First-principles data

single Rh adatom on Rh(111) with 3% in-plane biaxial tension; PBEsol (remark: functionals disagree on its spin); adatom–Rh bond length (shortest) at the lowest-barrier diffusion transition state 2.38 Å; Δz from the clean surface's topmost atom, at the saddle point of the hop with the lowest activation energy 1.80 Å; q_Bader at the saddle point of the easiest hop 0.00 e; adatom local spin magnetic moment, magnitude, by Hirshfeld analysis at the saddle of the minimum-barrier hop 0.00 μ_B